(101) surface of α-cristobalite SiO$_2$ with a single-silanol density of 4.9 nm⁻², surface O atom (bonded to Si, and to Mo of the adsorbate; 0.2 Å above the adsorbate-free surface's top heavy atom) beside the adsorbed product of the step O-H* + Mo(NtBu)2(NMe2)2 → O-Mo(NtBu)(NHtBu)(NMe2)2*, adsorbate coverage of 0.61 per nm²
functional: r²SCAN on r²SCAN+rVV10 geometries
remark: the product may have lower forms
Bader charge of O (ground state): -1.47 e
Bader charge of O (with the core hole, counting its charge): -0.85 e

0.5 ML O(3-fold hollow)/Mo(110)-(2×1), surface O atom (bonded to 3 Mo, and to Hf of the adsorbate; 0.1 Å above the adsorbate-free surface's top heavy atom; one of 2 alike) beside intact adsorbed HfCl4, adsorbate coverage of 0.89 per nm²
functional: r²SCAN on r²SCAN+rVV10 geometries
remark: at best metastable, as a reacted form is lower
Bader charge of O (ground state): -1.22 e
Bader charge of O (with the core hole, counting its charge): -0.81 e

B1 MgO, titanium atom occupying a magnesium lattice site ($\mathrm{Ti_{Mg}}$), charge +2, atom: O with 1 Ti at 1.99 Å and 5 Mg at 2.15 to 2.27 Å, 2.0 Å from the defect
functional: DFT (r2SCAN)
Bader charge of O (ground state): -1.52 e
change in the Bader charge of O (from the perfect crystal): 0.15 e

Si(111), with one H on each top Si atom, O atom (in C5H9O2; bonded to C, and to Si of the surface; accepting an H bond from O) of reacted acetylacetone (enol) (turned into C5H9O2 (with H from the slab, on Si)), coverage 0.87 per nm²
functional: r²SCAN on r²SCAN+rVV10 geometries
remark: other products may be lower
Bader charge of O (ground state): -1.38 e
Bader charge of O (with the core hole, counting its charge): -0.82 e
adsorbate's gain of Bader electrons with the core hole (which overstates the charge transfer): 0.20